| crystal | case | method | remark | dTS(Si–Si) of the breaking bond [Å] | ν_imag of the transition state (magnitude, slab frozen) [cm-1] | Bader charge on the adsorbate in the transition state (net) [e] | ZPE correction to the forward barrier [eV] |
|---|---|---|---|---|---|---|---|
| the reaction Si3H8* → SiH3SiH2* + SiH3* on Si-terminated C54-TiSi2(111) precovered with 3.7 N(CH3)2 per nm² | 1.36 nm² cell | rev-vdW-DF2 | the layer rearranges into a higher form than its reference, and a lower one may exist; a lower path, on which other bonds change too, may exist | 2.97 | 109 | -0.49 | 0.00 |